RuPdSi4 (ruthenium palladium silicide) (R-3m, #166) was studied in DFT (PBEsol), where its energy of formation equals -0.35 eV/atom. aluminum niobate (AlNbO4) (P2_1/c, #14) was studied in DFT (PBE), where its energy of formation equals -2.60 eV/atom. Sr2SnPbO6 (strontium tin lead oxide) (Pmm2, #25) was studied in r2SCAN meta-GGA (remark: doubtful: it includes the strain energy of another functional's geometry), where its energy of formation equals -2.15 eV/atom. MgCdPbGeO6 (R3, #146) was studied in r2SCAN meta-GGA, where its energy of formation equals -1.70 eV/atom. Within SevenNet-0+D3(BJ) (machine-learned potential), Ti2CO2 (I-4m2, #119) (remark: doubtful: it relaxed to a cell whose proportions differ from the given one's by over 8%) is found to have an energy of formation of -1.82 eV/atom. SnPtTe4 (tin platinum telluride) (P2/m, #10) was studied in PBE+D3(BJ), where its energy of formation equals -0.27 eV/atom. Within MACE-MPA-0 (machine-learned potential), Ru3Sb (Pmmn) is found to have an energy of formation of 0.13 eV/atom. wurtzite gallium arsenide (P6_3mc, #186) was studied in r2SCAN meta-GGA (remark: doubtful: it includes the strain energy of another functional's geometry), where its energy of formation equals -0.45 eV/atom. Experimentally, GaAs (F-43m) has a formation enthalpy of -71 kJ/mol (298 K). Within PW91, rock-salt barium telluride is found to have an energy of formation of -1.82 eV/atom. Measurements on BaTe (Fm-3m) find a formation enthalpy of -266 kJ/mol (NaCl type (B1), 298 K). Within PET-OMat-S (machine-learned potential), SiC (P-6m2) (started as WC type) (remark: doubtful: it includes the strain energy of another functional's geometry) is found to have an energy of formation of 1.05 eV/atom. In experiments on SiC (phase not stated), the formation enthalpy is -15 kcal/mol, or -0.325 eV/atom (298 K). Ta4NbMo3C4 (tantalum niobium molybdenum carbide) (Pm, #6) was studied in r2SCAN+rVV10 (remark: doubtful: it includes the strain energy of another functional's geometry), where its energy of formation equals -0.49 eV/atom. Within PET-MAD-S 1.6 (machine-learned potential), ordered In0.5Ga0.5As (Cm, #8) is found to have an energy of formation of -0.39 eV/atom. InGaSe3 (indium gallium selenide) (R3c, #161) was studied in revPBE, where its energy of formation equals -0.45 eV/atom. Within DFT (PBEsol), In2AuSb (indium gold antimonide) (F-43m, #216) is found to have an energy of formation of 0.06 eV/atom. Within DFT (PBEsol), IrPtCuAl3 (P4mm) is found to have an energy of formation of -0.68 eV/atom. Within SevenNet-0 (machine-learned potential), AuGaAlSb3 (gold gallium aluminum antimonide) (Imm2, #44) is found to have an energy of formation of -0.09 eV/atom.